DFT results

Task: estimate the HSE06 result for Sc8FeRuCo2 (P422) ((1,1) superlattice).
Answer: E_form -0.08 eV per atom

Task: estimate the PBEsol+D3(BJ) result for LaAg2AlPb (I4mm) ((1,1) superlattice) (remark: doubtful: it includes the strain energy of another functional's geometry).
Answer: E_form -0.29 eV per atom